DFT results

We ran r2SCAN on Os$_2$RuHf$_3$ (P-3m1) and found that its electrical resistivity due to phonon scattering at 300 K in the direction of highest conductivity, calculated with r²SCAN is 4.43 μΩ cm, its resistivity anisotropy ρ$_{max}$/ρ$_{min}$ (r2SCAN) is 1.00, its phonon-limited resistivity at 77 K from the Ziman formula (r2SCAN) is 0.63 μΩ cm, its phonon-limited temperature coefficient of resistivity α (r2SCAN, 300 K) is 0.365 % per K, its Drude relaxation time at 300 K is 64.9 fs and its Drude plasma frequency calculated with r2SCAN is 4.12 eV.

We ran r2SCAN on rock-salt HfC (Fm-3m) and found that its electrical resistivity due to phonon scattering at 300 K in the direction of highest conductivity, calculated with r²SCAN is 12.98 μΩ cm, its resistivity anisotropy ρ$_{max}$/ρ$_{min}$ (r2SCAN) is 1.00, its phonon-limited resistivity at 77 K from the Ziman formula (r2SCAN) is 0.96 μΩ cm, its phonon-limited (1/ρ)(dρ/dT) at T = 300 K is 0.509 % per K, its Drude relaxation time at 300 K (r2SCAN) is 27.9 fs and its Drude plasma frequency calculated with r2SCAN is 3.67 eV.

We ran r2SCAN on β-brass (ZnCu) (Pm-3m) and found that its electrical resistivity due to phonon scattering at 300 K in the direction of highest conductivity, calculated with r²SCAN is 3.93 μΩ cm, its resistivity anisotropy ρ$_{max}$/ρ$_{min}$ (r2SCAN) is 1.00, its phonon-limited resistivity at 77 K from the Ziman formula (r2SCAN) is 0.73 μΩ cm, its phonon-limited temperature coefficient of resistivity α (r2SCAN, 300 K) is 0.352 % per K, its Drude relaxation time at 300 K (r2SCAN) is 12.8 fs and its Drude plasma frequency calculated with r2SCAN is 9.87 eV.

We ran r2SCAN on Ti$_5$MgN$_6$ (C2/m) and found that its electrical resistivity due to phonon scattering at 300 K in the direction of highest conductivity, calculated with r²SCAN is 19.12 μΩ cm, its resistivity anisotropy ρ$_{max}$/ρ$_{min}$ (r2SCAN) is 1.92, its phonon-limited resistivity at 77 K from the Ziman formula (r2SCAN) is 1.68 μΩ cm, its phonon-limited (1/ρ)(dρ/dT) at T = 300 K is 0.457 % per K, its Drude relaxation time at 300 K (r2SCAN) is 7.1 fs and its Drude plasma frequency calculated with r2SCAN is 5.18 eV.

We ran r2SCAN on NbTiScB$_6$ (P6mm) and found that its electrical resistivity due to phonon scattering at 300 K in the direction of highest conductivity, calculated with r²SCAN is 13.94 μΩ cm.

When InTaS2 (P-6m2) is calculated with r2SCAN, the electrical resistivity due to phonon scattering at 300 K in the direction of highest conductivity, calculated with r²SCAN is 39.86 μΩ cm, the resistivity anisotropy ρ$_{max}$/ρ$_{min}$ (r2SCAN) is 1.38, the phonon-limited resistivity at 77 K from the Ziman formula (r2SCAN) is 8.58 μΩ cm, the phonon-limited temperature coefficient of resistivity α (r2SCAN, 300 K) is 0.358 % per K, the Drude relaxation time at 300 K (r2SCAN) is 7.8 fs and the Drude plasma frequency calculated with r2SCAN is 3.78 eV.

We ran r2SCAN on TbB$_2$C$_2$ (P4/mbm) and found that its electrical resistivity due to phonon scattering at 300 K in the direction of highest conductivity, calculated with r²SCAN is 16.31 μΩ cm, its resistivity anisotropy ρ$_{max}$/ρ$_{min}$ (r2SCAN) is 1.03, its phonon-limited resistivity at 77 K from the Ziman formula (r2SCAN) is 1.36 μΩ cm, its phonon-limited (1/ρ)(dρ/dT) at T = 300 K is 0.476 % per K, its Drude relaxation time at 300 K (r2SCAN) is 10.6 fs and its Drude plasma frequency calculated with r2SCAN is 5.29 eV.

When NiCuAl2 (Fm-3m) is calculated with r2SCAN, the electrical resistivity due to phonon scattering at 300 K in the direction of highest conductivity, calculated with r²SCAN is 5.33 μΩ cm, the resistivity anisotropy ρ$_{max}$/ρ$_{min}$ (r2SCAN) is 1.00, the phonon-limited resistivity at 77 K from the Ziman formula (r2SCAN) is 0.77 μΩ cm, the phonon-limited temperature coefficient of resistivity α (r2SCAN, 300 K) is 0.373 % per K, the Drude relaxation time at 300 K (r2SCAN) is 17.4 fs and the Drude plasma frequency calculated with r2SCAN is 7.26 eV.